{"compound": "orthorhombic TaTiO4", "space_group": "Cmmm, #65", "method": "r2SCAN meta-GGA", "magnitude of the Ti spin magnetic moment with spin-orbit coupling [Bohr magnetons]": 0.48, "net μ_spin (SOC) [μB per formula unit]": 0.80}
{"compound": "orthorhombic OsOBrCl", "space_group": "Imm2, #44", "method": "r2SCAN+rVV10", "magnitude of the Os spin magnetic moment with spin-orbit coupling [Bohr magnetons]": 0.37}
{"compound": "monoclinic PuSbI6", "space_group": "C2, #5", "method": "r2SCAN+rVV10", "magnitude of the Pu spin magnetic moment with spin-orbit coupling [Bohr magnetons]": 4.76, "net μ_spin (SOC) [μB per formula unit]": 4.87}
{"compound": "tetragonal SnMnBiO6", "space_group": "P42nm, #102", "method": "r2SCAN meta-GGA", "magnitude of the Mn spin magnetic moment with spin-orbit coupling [Bohr magnetons]": 2.39}
{"compound": "monoclinic TaTi5O12", "space_group": "C2/m, #12", "method": "r2SCAN meta-GGA", "magnitude of the Ti spin magnetic moment with spin-orbit coupling [Bohr magnetons]": 0.15, "net μ_spin (SOC) [μB per formula unit]": 0.98}
{"compound": "SrVI4", "space_group": "C2/m", "method": "r2SCAN+U+rVV10", "magnitude of the V spin magnetic moment with spin-orbit coupling [Bohr magnetons]": 2.73, "net μ_spin (SOC) [μB per formula unit]": 3.00}
{"compound": "orthorhombic perovskite calcium iridate", "method": "r2SCAN meta-GGA", "magnitude of the Ir spin magnetic moment with spin-orbit coupling [Bohr magnetons]": 0.00, "net μ_spin (SOC) [μB per formula unit]": 0.00}
{"compound": "orthorhombic IrNiO4", "space_group": "Cmmm, #65", "method": "r2SCAN meta-GGA", "magnitude of the Ni spin magnetic moment with spin-orbit coupling [Bohr magnetons]": 1.45, "magnitude of the Ir spin magnetic moment with spin-orbit coupling [Bohr magnetons]": 0.18}